| Formula | Case | Theory | Lowest optical phonon at the zone centre (negative if imaginary) [cm⁻¹] |
|---|---|---|---|
| GeSc2Te4 | 2D sheet | DFT (PBEsol) | 39.91 |